{"formula": "InGaSe₃", "sg": "Cc, No. 9", "xc": "r²SCAN+rVV10", "elastic constant (C46) [GPa]": -7.2}
{"formula": "La₃RhAl₃Ge₂", "sg": "P-62m, No. 189", "xc": "r²SCAN", "elastic constant (C11) [GPa]": 110, "elastic constant (C12) [GPa]": 52.4, "elastic constant (C13) [GPa]": 60.6, "elastic constant (C33) [GPa]": 164, "elastic constant (C44) [GPa]": 73.8}
{"formula": "BaAu₂GeTe₂Se₂", "sg": "C2, No. 5", "xc": "r²SCAN+rVV10", "remark": "elastically unstable", "elastic constant (C46) [GPa]": -6.0}
{"formula": "Sc₂ZrAl₃", "sg": "Imma, No. 74", "xc": "r²SCAN", "elastic constant (C11) [GPa]": 158, "elastic constant (C12) [GPa]": 73.0, "elastic constant (C13) [GPa]": 37.2, "elastic constant (C22) [GPa]": 127, "elastic constant (C23) [GPa]": 72.3, "elastic constant (C33) [GPa]": 160}
{"formula": "Hf₃NiRhPdAl₃", "sg": "P-6, No. 174", "xc": "r²SCAN", "elastic constant (C11) [GPa]": 253, "elastic constant (C12) [GPa]": 101, "elastic constant (C13) [GPa]": 132, "elastic constant (C33) [GPa]": 202, "elastic constant (C44) [GPa]": 102}
{"formula": "MgRh₃Ga₂", "sg": "P-3m1, No. 164", "xc": "r²SCAN", "elastic constant (C11) [GPa]": 316, "elastic constant (C12) [GPa]": 127, "elastic constant (C13) [GPa]": 117, "elastic constant (C33) [GPa]": 322, "elastic constant (C44) [GPa]": 91.1, "elastic constant (C14) [GPa]": -3.9}
{"formula": "Hf2TaGe6", "sg": "C222", "xc": "r²SCAN", "elastic constant (C11) [GPa]": 276, "elastic constant (C12) [GPa]": 55.8, "elastic constant (C13) [GPa]": 59.2, "elastic constant (C22) [GPa]": 273, "elastic constant (C23) [GPa]": 59.7, "elastic constant (C33) [GPa]": 360}
{"formula": "CaNi₂B₂", "sg": "C2/c, No. 15", "xc": "r²SCAN", "elastic constant (C11) [GPa]": 283, "elastic constant (C12) [GPa]": 90.9, "elastic constant (C13) [GPa]": 74.8, "elastic constant (C22) [GPa]": 170, "elastic constant (C23) [GPa]": 127, "elastic constant (C33) [GPa]": 276}